Calculated properties

ordered Ga0.5Al0.5P0.5Sb0.5 (Pmc21) (on the lattice of GaAlAsSb) was studied in r2SCAN (remark: without LO-TO splitting), where its ω_max(Γ) equals 398 cm^-1.
Within HSE06, lutetium stannate (Lu2Sn2O7) (C2/m) is found to have a lowest zone-center optical phonon frequency (negative if imaginary) of 83.78 cm^-1.
Nb3CrRu4 (Im-3m) was studied in PBEsol (remark: without LO-TO splitting), where its ω_max(Γ) equals 242 cm^-1.
Within HSE06, AgCu2 (P63/mmc) is found to have a mean atomic volume of 14.1 Å³/atom.
Within LDA, ordered Ga0.5Al0.5P (C2/m) is found to have a formation energy per atom of -0.30 eV/atom.
ordered Mg0.75Zn0.25S0.75Te0.25 (Pm) was studied in HSE06, where its computed direct band gap equals 2.901 eV and its hole eff. mass (directional harmonic avg.) equals 0.406 m0.
Within LDA, ordered Si0.5Ge0.25Sn0.25 (P-4m2) (remark: doubtful: the gap is so narrow that the bands may be crossed or inverted) is found to have a computed direct band gap of 0.167 eV.
ordered NbAs0.25P0.75 (C2) was studied in r2SCAN, where its average DOS within approximately ±0.2 eV of the Fermi level equals 0.107 states/eV per atom.
Within r2SCAN+D3(BJ), HfSe3 (P21/m) (+1.5% uniaxial strain along [010]) is found to have a lowest zone-center optical phonon frequency (negative if imaginary) of 48.36 cm^-1.
Lu3SnC (Pm-3m) (on the lattice of Sc3SnC) was studied in PBEsol, where its electron-phonon coupling constant λ equals 0.223 and its electron mean free path at 300 K equals 9.794 nm.
Within PBEsol, In2AlGa2P4As (Cm) is found to have a hole eff. mass (directional harmonic avg.) of 0.331 m0, a Voigt–Reuss–Hill shear modulus of 40.29 GPa, a Hill-averaged Young's modulus of 102.3 GPa, a highest Gamma-point phonon wavenumber of the calculated cell of 421.3 cm^-1, a mixing energy relative to In2Al3P4As and In2Ga3P4As in the Imm2 structure of -0.930 meV per atom and a Poisson's ratio ν_H in the Hill approximation of 0.270.
FeCoS2 (P-4m2) was studied in HSE06+D3(BJ), where its mean atomic volume equals 14.4 Å³/atom.
Within QSGW, MgO (Fm-3m) (+1.6% uniaxial strain along [110], other dimensions held) is found to have a computed direct band gap of 8.738 eV. Experiment gives unstrained MgO (NaCl type, Fm-3m) a band gap of 8.0 eV.
K2PdH2 (I4/mmm) was studied in LDA, where its mean atomic volume equals 18.6 Å³/atom.
ZrMoN (P4/nmm) (+0.5% uniaxial strain along [110]) was studied in r2SCAN, where its intrinsic resistivity at 300 K equals 19.7 μΩ·cm.
HfTiAl4 (F-43m) was studied in HSE06, where its computed VBM–CBM gap equals 0.00 eV.
Within PBEsol, Sr2Ge (Fm-3m) is found to have a formation energy per atom of -0.52 eV/atom.
Ba3Lu2O6 (I4/mmm) was studied in r2SCAN+D3(BJ)-ATM, where its mean atomic volume equals 17.8 Å³/atom.
ordered In0.25Al0.75P0.25As0.75 (Pmm2) was studied in r2SCAN+D3(BJ)-ATM (remark: without LO-TO splitting), where its ω_max(Γ) equals 425 cm^-1.
CaCu2Sn (R-3m) was studied in PBEsol, where its bulk modulus B_0 equals 55 GPa.
magnesium peroxide (MgO2) (Immm) was studied in r2SCAN (remark: without LO-TO splitting), where its ω_max(Γ) equals 951 cm^-1.
zinc silicon arsenide (ZnSiAs2) (R3m) (-1% biaxial strain in the (11-20) plane) was studied in HSE06, where its mean atomic volume equals 21.7 Å³/atom.
SrMg2As2 (P-3m1) (+4.5% uniaxial strain along [0001]) was studied in PBEsol, where its mean atomic volume equals 25.3 Å³/atom.
Zr2MoAg (P4/mmm) was studied in MACE-MPA-0 (machine-learned potential) (remark: without LO-TO splitting), where its ω_max(Γ) equals 175 cm^-1.